Simulation summary

cubic platinum in Fm-3m, Cl interstitial, under 1 bar each of HCl and H2, if no compound forms
functional: r2SCAN
remark: not checked against measurements; run without spin, though r2SCAN would give the crystal moments; the small cell strains the interstitial, raising its energy
common logarithm of the equilibrium Cl-to-host atom ratio in solid solution at 100 °C: -89.7
common logarithm of the equilibrium Cl-to-host atom ratio in solid solution at 400 °C: -52.1
common logarithm of the equilibrium Cl-to-host atom ratio in solid solution at 800 °C: -34.5

cubic wolfram in Im-3m, Cl interstitial, under 1 bar of Cl2, if no compound forms
functional: r²SCAN+rVV10 on rescaled r²SCAN geometries
remark: not checked against measurements
common logarithm of the equilibrium Cl-to-host atom ratio in solid solution at 100 °C: -117.2
common logarithm of the equilibrium Cl-to-host atom ratio in solid solution at 400 °C: -67.0
common logarithm of the equilibrium Cl-to-host atom ratio in solid solution at 800 °C: -43.6

cubic nickel monoaluminide in Pm-3m, Cl interstitial, under 1 bar of Cl2, if no compound forms
functional: r2SCAN
remark: not checked against measurements; the small cell strains the interstitial, raising its energy
common logarithm of the equilibrium Cl-to-host atom ratio in solid solution at 100 °C: -82.4
common logarithm of the equilibrium Cl-to-host atom ratio in solid solution at 400 °C: -47.5
common logarithm of the equilibrium Cl-to-host atom ratio in solid solution at 800 °C: -31.3

cubic scandium trialuminide in Pm-3m, Cl interstitial, under 1 bar of Cl2, if no compound forms
functional: PBEsol on rescaled r²SCAN geometries
remark: not checked against measurements
common logarithm of the equilibrium Cl-to-host atom ratio in solid solution at 100 °C: -46.4
common logarithm of the equilibrium Cl-to-host atom ratio in solid solution at 400 °C: -27.3
common logarithm of the equilibrium Cl-to-host atom ratio in solid solution at 800 °C: -18.3

cubic molybdenum in Im-3m, Cl–vacancy complex, vacancies in equilibrium, under 1 bar each of HCl and H2, if no compound forms
functional: r²SCAN+rVV10 on rescaled r²SCAN geometries
remark: not checked against measurements
common logarithm of the equilibrium Cl-to-host atom ratio in solid solution at 100 °C: -57.9
common logarithm of the equilibrium Cl-to-host atom ratio in solid solution at 400 °C: -33.9
common logarithm of the equilibrium Cl-to-host atom ratio in solid solution at 800 °C: -22.6

Pd in Fm-3m, interstitial Cl, under 1 bar each of HCl and H2, if no compound forms
functional: r2SCAN
remark: not checked against measurements; run without spin, though r2SCAN would give the crystal moments
common logarithm of the equilibrium Cl-to-host atom ratio in solid solution at 100 °C: -60.4
common logarithm of the equilibrium Cl-to-host atom ratio in solid solution at 400 °C: -35.9
common logarithm of the equilibrium Cl-to-host atom ratio in solid solution at 800 °C: -24.4

cubic AlSc in Pm-3m, Cl interstitial, under 1 bar each of HCl and H2, if no compound forms
functional: PBEsol on rescaled r²SCAN geometries
remark: not checked against measurements
common logarithm of the equilibrium Cl-to-host atom ratio in solid solution at 100 °C: -27.5
common logarithm of the equilibrium Cl-to-host atom ratio in solid solution at 400 °C: -17.5
common logarithm of the equilibrium Cl-to-host atom ratio in solid solution at 800 °C: -12.8